Calculated properties

formula, symmetry, case, theory, remark, result
amorphous SiO2 with 4.1 OH/nm², -, "reaction O-H* + MoO2Cl2 → O-MoO2Cl* + HCl at a full inhibitor layer of pinacolborane (bound by HBpin + H* → BC6H12O2* + H2; 2.8 per nm²), slab cell with a surface area of 1.45 nm²", ωB97M-V//r2SCAN+rVV10, not checked against measurements; one patch of a glass that a learned potential made; the reference layer relaxed to a lower form; the slab has a lower form, "ΔETS (vs. separated reactants) 1.04 eV; activation energy from the adsorbed state 1.55 eV; reaction energy to the adsorbed products, relative to the separated reactants 0.85 eV; ΔEr for non-interacting reactants going to non-interacting products 0.82 eV"
Ru⁺ + O2CH + 2e⁻ product channel in the electron ionization of gas-phase Ru(O2CH), -, -, PBE0-D3(BJ)//ωB97X-D3(BJ), not checked against measurements; an atom's spin-orbit lowering may be too small, 0 K thermochemical limit for the reaction 10.87 eV
"Ga-doped layered hexagonal Al0.75Sc0.25N (16.7% of cation sites, layers held flat)", -, "wz (0001) in-plane lattice, ε∥ = +3%, 1 SQS, Al28Sc12Ga8N48", HSE06 on r2SCAN+rVV10 geometries, not checked against measurements, "highest occupied level with respect to that of the wurtzite film, using the anions for alignment 0.91 eV; anion-aligned CBM shift from the wurtzite film -0.25 eV"
H-passivated Ge(001)-(2×1) with −1.5% biaxial in-plane strain, -, "reaction H* + H* → H2(g) (recombinative desorption) at the two atoms of one dimer (Ge-H and Ge-H), lateral cell area of 2.48 nm²", r2SCAN+rVV10, not checked against measurements, "reaction energy including product desorption 1.40 eV; reaction energy to the adsorbed products, before desorption 1.35 eV; E_des (product) 0.06 eV"
NHNH_ad → 2 NH_ad on Ir(211), -, -, harmonic transition-state theory on RPBE//rev-vdW-DF2, -, "log10 of the forward rate coefficient in s⁻¹ at 200 °C -1.9; log10 of the forward rate coefficient in s⁻¹ at 300 °C 0.6; log10 of the forward rate coefficient in s⁻¹ at 400 °C 2.4; log10 of the reverse rate constant in s⁻¹ at 300 °C, per site at unit coverages -9.8; log10 of the reactive sticking probability at 300 °C 0.0"
IGZO (InGaZnO4), P2/m, "missing O atom complexed with N replacing O, Ga and Zn ordered in rows, charge 0, spin 1/2, on the O site with 2 Ga and 2 Zn at a mean 1.99 Å and the O site with 2 Ga and 2 Zn at a mean 2.03 Å, about C1 symmetry, nucleus: Zn with 4 O at 1.96 to 2.17 Å, 3.32 Å from the atom with the most spin", DD-PBE0 on HSE06 geometries, this charge is never the stable one, quadrupole coupling constant of ⁶⁷Zn 33.9 MHz; site spin magnetisation (Voronoi-cell integration) 0.146 electrons
iridium–platinum neutral-atom pair in isolation, -, "ΔE = E_pair − ΣE_atom, lowest electronic state identified", scalar-relativistic Hartree-Fock, not checked against measurements, interaction potential at an internuclear distance of 0.45 Å 7873.1 eV; interaction potential at an internuclear distance of 0.5 Å 5482.6 eV; interaction potential at an internuclear distance of 0.6 Å 2805.6 eV; interaction potential at an internuclear distance of 0.7 Å 1551.5 eV; interaction potential at an internuclear distance of 0.8 Å 893.9 eV; interaction potential at an internuclear distance of 0.9 Å 529.0 eV
self-trapped holes (a peroxide at charge +2) in amorphous In-Ga-Zn oxide (In:Ga:Zn = 2:3:1), -, "on atoms within a few Å of an O site at the top of the valence band, originally bonded to Ga at 1.89 Å, Zn at 2.12 Å, In at 2.24 Å, In at 2.33 Å", r²SCAN, "a learned potential made the glass; not checked against measurements, and a related check on crystals missed; one site in one model; the holes would rather be in the valence band", transition level (+2/0) below Ec 1.82 eV; transition level (+2/0) above Ev -0.23 eV
CH3NCH* fragmentation step giving CH3N* + CH* on an Mo(110) slab, -, -, r2SCAN+rVV10//rev-vdW-DF2, the same calculation in rev-vdW-DF2 missed its lab check, activation energy from the adsorbed reactant 0.85 eV
fragmentation of gaseous Si(SH)2 into Si(SH) and SH⁻ upon electron capture, -, -, B2GP-PLYP-D3(BJ)//ωB97X-D3(BJ), not checked against measurements, 0 K thermochemical limit for the reaction 1.33 eV
Si32P4O74 model of phosphosilicate glass with one phosphorus atom per eight silicon atoms, -, "reaction Si-O + H2 → Si-H + H-O of one molecule with one Si-O bond, for one representative 1.62 Å Si–O bond, attacked Si coordinated by 4 O, leaving O by 2 Si, Si–O–Si angle 137°", transition-state theory on r2SCAN+rVV10, not checked against measurements; the glass is a bond-switching model; may be several orders of magnitude too high; no tunnelling or back reaction, "log10 of the first-order rate constant in s⁻¹ at 25 °C for a molecule adjacent to the bond -32.7; log10 per-bond rate (s⁻¹, equilibrated with 1 bar of gas, 25 °C) -39.6"
amorphous InGaO_x (In/Ga = 1/1), -, pristine, LAK ΔSCF on r2SCAN geometries, such values missed their lab check; a learned potential made the glass, "change in the mean binding-energy difference O 1s less In 3d (relative to crystalline In2O3, highest of 4 quenched samples) 0.11 eV; run-to-run scatter (1σ, 4 melt-quench runs) of the change in average ΔEB(O 1s − In 3d) 0.05 eV"
wurtzite Al0.67Sc0.33N with La on 8.33% of the cation sites, -, "(0001) film at -3% biaxial strain, one quasi-random Al28Sc16La4N48 cell, lowest unconstrained path found for polarization reversal in 48 formula units", r2SCAN+rVV10, -, volume per cation at the transition state 24.29 Å³; lattice parameter ratio c/a of the transition-state structure 1.666; calculated band gap (at the transition state) 2.75 eV
alpha-Al2O3, R-3c, "F on O's site next to interstitial H, charge 0, atom: F with 3 Al at 1.76 to 2.16 Å and 1 O at 2.25 Å, part of the defect", r²SCAN, -, net Bader charge on F in the ground state -0.93 e
"wz-Zn0.67Mg0.33O with Sn and compensating vacancies on 4.17% and 4.17% of the cation lattice sites, respectively", -, "no applied stress, one SQS realization with cell contents Zn28Mg16Sn2O48, uniformly poled (one domain)", GGA-PBEsol, not checked against measurements, elastic modulus C11 174 GPa; elastic modulus C12 104 GPa; elastic modulus C13 85 GPa; elastic modulus C33 89 GPa; elastic modulus C44 42 GPa
Te-substitutional Hf in freestanding ML 2H-MoTe2, -, -, rev-vdW-DF2, "a lower bound, as the guest's own compounds aren't counted; not checked against measurements", "E_f(q = 0), Mo-rich, μ_Hf = μ(hcp Hf) 1.71 eV; E_f(q = 0), Te-rich, μ_Hf = μ(hcp Hf) 1.97 eV"
titanium disilicide (TiSi2), Fddd, "sulfur trapped by the titanium vacancy, S with 4 Ti and 6 Si neighbors, one Si leaving its site to form the antisite Si_Ti, incl. vacancy formation, μ_S from H2S consumed and H2 released, μ_Ti from pure Ti", r²SCAN, not checked against measurements, energy of solution ΔE_sol (ZPE not included) 4.42 eV; E_sol (with ZPE) 4.32 eV
"β-Si3N4 (0001) surface with NH2 and NH densities of 6.0 and 6.0 nm⁻², respectively", -, "reaction N-H* + AlCl3 → N-AlCl2* + HCl (first ligand exchange), lateral cell area of 1.50 nm²", HSE06-D3(BJ)//r2SCAN+rVV10, r2SCAN+rVV10 missed its lab check on barriers; the saddle may be that of another motion, "activation barrier relative to the adsorbed state 1.39 eV; relative energy of the transition state (zero = separated reactants) -1.17 eV; reverse barrier from an intermediate 0.29 eV; energetic span of the reaction path, desorption included (largest rise from any state to a later one) 1.76 eV"
gas-phase ion-pair formation e⁻ + SnH2(OMe) → SnH(OMe)⁺ + H⁻ + e⁻, -, -, PBE0-D3(BJ)//ωB97X-D3(BJ), not checked against measurements, 0 K thermochemical limit for the reaction 9.37 eV
amorphous indium gallium zinc oxide with an atomic ratio of In:Ga:Zn = 2:1:1, -, "O atom (bonded to 3 In and 1 Zn; 3.87 Å from the defect) at an O vacancy (charge 0; the missing O was bonded to 2 In, 1 Ga and 1 Zn; nearest metals Zn at 1.4 Å, In at 2.3 Å, In at 2.4 Å, Ga at 2.4 Å and Zn at 3.5 Å)", HSE06 on r2SCAN geometries, such values missed their lab check; a learned potential made the glass; it may ionize in a larger cell, ¹⁷O quadrupolar coupling constant C_Q 2.42 MHz
hafnium silicate (HfSiO4), I4_1/amd, "missing Hf atom complexed with F replacing O, lowest-energy structure taken separately for each charge", r²SCAN, not checked against measurements, "defect relaxation volume in charge state -3 at EF = E_VBM 9.4 Å³; trace of the relaxation volume tensor for q = -3, EF at the CBM -2.5 Å³; ∂E^f/∂ε_biax, (001) plane, tensile ε > 0, q = -3, EF = VBM -107 meV/%; strain sensitivity of the defect formation energy under [100] uniaxial tensile stress, signed minimum over orientations (q = -3, Fermi level at VBM) -58 meV/%; maximum strain derivative of the defect formation energy over orientations, uniaxial tension along [100], charge state -3, Fermi level at the VBM -44 meV/%"
an extra La atom in amorphous Ga2O3, -, Fermi level at mid-gap, PBEsol on r2SCAN geometries, not checked against measurements; a learned potential made the glass, most stable charge state 3 e
zinc-blende GaAs, F-43m, interstitial P, r²SCAN, -, "d_min(P–Ga), q = +1 2.21 Å; d_min(P–Ga), q = 0 2.26 Å; d_min(P–Ga), q = -1 2.21 Å"
otherwise Cl-saturated Si(001)(2×1), -, "reaction C2H4(g) → C2H4* (addition to dangling bonds; one C atom bonds to each site) at the two atoms of one dimer (bare Ge and bare Ge), lateral cell area of 2.36 nm²", rev-vdW-DF2//r2SCAN+rVV10, r2SCAN+rVV10 missed its lab check on barriers, activation barrier relative to the adsorbed state 0.29 eV; relative energy of the transition state (zero = separated reactants) -0.60 eV; reverse barrier 0.83 eV
a free-standing (100) film of 6 cation layers cut from polar orthorhombic (Pca21) HfO2, -, "polar axis c, 1×2 cell, bare, doped with 1 Ti for Hf per 51 Å² cell, dopants in the middle layers", r2SCAN+rVV10, not checked against measurements; the doped film is only metastable, "dopant solution energy (rutile TiO2 consumed, monoclinic HfO2 formed) 0.130 eV per Ti; magnitude of the doping-induced change in the vacuum-level step 0.10 eV"
monoclinic ZrO2, P21/c, "Mg on Zr's site, charge -1, spin 1/2, about C1 symmetry, nucleus: Zr with 7 O at 2.05 to 2.25 Å, 2.25 Å from the atom with the most spin", HSE06, this charge is never the stable one; the isotropic part lacks core polarization, anisotropic component (A∥ − A_iso)/2 of the ⁹¹Zr hyperfine tensor 0.56 MHz
titanium–antimony neutral-atom pair in isolation, -, "lowest state found, E_int/Vnn, with Vnn the nuclear repulsion energy", scalar-relativistic r2SCAN, not checked against measurements, Coulomb screening factor for atoms 0.6 Å apart 0.0390; Coulomb screening factor for atoms 0.7 Å apart 0.0264; Coulomb screening factor for atoms 0.8 Å apart 0.0188; Coulomb screening factor for atoms 0.9 Å apart 0.0139
H interstitial in amorphous In-Ga-Zn-O (In:Ga:Zn = 2:1:2), -, "total charge 0, r(Zn–H) = 1.66 Å, r(H···O) = 2.66 Å to the nearest O", r²SCAN, a learned potential made the glass, Bader atomic charge of H -0.08 e
monoclinic HfO2, P21/c, "N on O's site next to interstitial H, charge 0, at a 3-fold site of O, C1 symmetry, local vibrational mode: the highest of 2, mainly a stretch of N-H", RPBE at r2SCAN's lattice, -, harm. freq. 3346 1/cm
Hf3As2, Pnma, r2SCAN-optimized geometry with lattice parameters b < c < a, r2SCAN with spin–orbit coupling, -, ballistic conductance per unit area across the (001) plane 0.218 ×10¹⁵ S/m²; ballistic conductance per unit area across the (100) plane 0.191 ×10¹⁵ S/m²; ballistic conductance per unit area across the (010) plane 0.197 ×10¹⁵ S/m²; ballistic conductance per unit area across the (110) plane 0.198 ×10¹⁵ S/m²; ballistic conductance per unit area across the (101) plane 0.207 ×10¹⁵ S/m²; ballistic conductance per unit area across the (011) plane 0.207 ×10¹⁵ S/m²
the aqueous cleavage of the Si-O bond of Si(OH)3-OSi(OH)3 (a cluster model of SiO2) by water, -, "2 further explicit waters, in pure water, associative path", ωB97M-V/SMD//B3LYP-D4, "this method missed its lab check; in ωB97M-V/SMD it lies below a neighboring minimum, so is no barrier from that side", "ΔG_TS1 relative to the sum of the isolated reactants (Si–O bond making, T = 25 °C) 53.7 kJ/mol; G_rel of the 2nd TS (H transfer, 25 °C, reference: reactants at infinite separation) 81.5 kJ/mol"
gas-phase reaction AlH2(iPr-amd) → AlH(CH3CH(CH3)NC(CH2)NCH(CH3)CH3) + H2, -, "iPr-amd: N,N'-diisopropylacetamidinate", transition-state theory on CCSD(T)//PBE0-D3(BJ) with Lindemann falloff, the same calculation in ωB97M-V missed its lab check on main-group rates, log10 of the rate coefficient in s⁻¹ at 300 °C with N2 as bath gas at 100 Pa -8.2